Computed values

When an O atom (bonded to 1 In and 2 Zn; to 1 In and 3 Zn without the defect; 3.31 Å from the defect) at an O vacancy (charge +2; the missing O was bonded to 2 In and 2 Zn; nearest metals Zn at 2.3 Å, In at 2.5 Å, Zn at 3.1 Å, Ga at 3.3 Å and In at 3.3 Å) in amorphous InGaZnO4 of low density (5.24 g/cm³) is calculated with r2SCAN (remark: such values missed their lab check; a learned potential made the glass), the ¹⁷O quadrupole coupling constant (C_Q) is 4.50 MHz and the quadrupole asymmetry parameter η is 0.38.